DFT results

formula & system & functional & remark & shortest bond length between an Mg atom of the adsorbate and an Ru atom of the surface [Å] & shortest bond length between an C atom of the adsorbate and an Ru atom of the surface [Å] & shortest bond length between an H atom of the adsorbate and an Ru atom of the surface [Å] & largest Δd(Mg-C) on adsorption [Å] & largest Δd(C-H) on adsorption [Å] & largest change in carbon-carbon bond length on adsorption [Å] \\
\hline
MgCp2 adsorbed on bare Ru(0001) & coverage 0.99 per nm², intact & r²SCAN+rVV10 & partly dissociated, with a bond stretched by over 18% & 2.59 & 2.29 & 1.87 & 1.282 & 0.071 & 0.037 \\